Simulation summary

Hf₂Si (dihafnium silicide) [I4/mcm], Si interstitial / r2SCAN (remark: not checked against measurements) / migration volume (along c): -1.4 Å³ / Vineyard attempt frequency (along c): 6.1 THz